Computed values

At the PET-MAD-S 1.6 (machine-learned potential) level, SnSiGeN4 [Pm] shows a formation energy of -0.32 eV per atom.
According to PBE, the (10-10) surface of InGaBiI [P63mc] (8.8 Å film) has a work function of 4.45 eV.
According to PBE, a slab model of the (001) surface of Mo (about 8 Å thick, with Au for the outermost Mo) has a density of states within about 0.2 eV of the Fermi level of 0.961 states/eV per atom.
According to PBE, a slab model of the (110) surface of AlNi (about 14 Å thick, with Fe for the outermost Al) has a magnetic moment of 0.52 μB per atom.
At the LDA level, a two-dimensional (2D) nanosheet of CuGaI₄ [C2/m] (2 layers) shows a cleavage energy of 0.14 J/m².
According to PBE, rock-salt SnTe [Fm-3m] (remark: doubtful: the gap is so narrow that the bands may be crossed or inverted) has a theoretical band gap of 0.05 eV. Experimentally, it has a band gap of 0.18 eV (NaCl type, 300 K).
According to LDA, Cr₂MgSe₄ [Fd3̄m] (remark: doubtful: it includes the strain energy of another functional's geometry) has a formation energy of -0.65 eV per atom.
According to PBE0, the Al₂As₃Ga₂Sb(112̄0) surface [R3m] (10.4 Å film) has an ionization energy of 5.62 eV.
According to PBEsol, ordered AlP₀.₂As₀.₈ [I4̄m2] (remark: without LO-TO splitting) has a highest zone-center phonon of 427 cm⁻¹.
At the PBEsol level, a slab model of the (101̄0) surface of PdTe₂ (about 11 Å thick) (remark: doubtful) shows a density of states within about 0.2 eV of the Fermi level of 0.327 states/eV per atom.
According to r2SCAN, the AlGaO₃(112̄0) surface [R3̄] (9.9 Å film) has an ionization energy of 7.33 eV.
According to PBEsol, a neutral In vacancy in InGa3P4 [R3m] (32-atom cell) (remark: doubtful) has a net spin moment of the cell of 0.185 μB and a largest spin moment on one atom of 0.050 μB.
At the PET-MAD-S 1.6+D3(BJ) (machine-learned potential) level, CdTiCl6 [C2] (remark: without LO-TO splitting) shows a highest zone-center phonon of 337 cm⁻¹.
According to PET-OMat-S (machine-learned potential), a two-dimensional (2D) nanosheet of Bi₆S₅Se₃Te has a formation energy of -0.36 eV per atom.
At the PET-OMat-S (machine-learned potential) level, CGe₄Si [Cm] shows a volume of 19.5 Å³ per atom.
At the PBEsol level, the (10-10) surface of L11 NiCu [R-3m] (3.6 Å film) shows a mean distance to the nearest neighbour of 2.379 Å, a distance between the film's outermost nuclei of 2.452 Å and a shortest distance between two atoms of 2.316 Å.
At the rev-vdW-DF2 level, chalcopyrite GeMgP₂ shows a theoretical band gap of 1.42 eV. Experimentally, GeMgP2 (sphalerite, F-43m) has a band gap of 2.0 eV.
At the r2SCAN+D3(BJ) level, a Te substitutional on P (next to 3 Li and 6 Mg) in LiMgP [P6̄2m] (11.1% Te) (remark: doubtful) shows a net spin moment of the cell of 0.333 μB and a largest spin moment on one atom of 0.008 μB.
At the r2SCAN level, the N₂NbTi(101̄0) surface [P3̄m1] (10.1 Å film) shows a density of states within about 0.2 eV of the Fermi level of 0.511 states/eV per atom.
At the PBE level, Se₄SnZr [Imma] shows a density of states within about 0.4 eV of the Fermi level of 0.280 states/eV per atom.
At the PBEsol level, the anti-CdCl2-type CY₂(112̄0) surface (7.1 Å film) shows a surface energy of 1.37 J/m².
At the r2SCAN+D3(BJ)-ATM level, Li2MgZrO4 [I-4m2] shows a theoretical band gap of 3.68 eV.
According to PBE, a Hf substitutional on Sb in trigonal Ge₂Sb₂Te₅ (1 in 8) has a theoretical widest gap near the Fermi level of 0.617 eV and a theoretical gap between filled and empty levels of 0.000 eV. Measurements on undoped Ge2Sb2Te5 (hexagonal, P-3m1) find an optical gap of 0.5 eV.
According to PW91, the CdPb(112̄0) surface [P6̄m2] (8.5 Å film) has a surface energy of 0.40 J/m².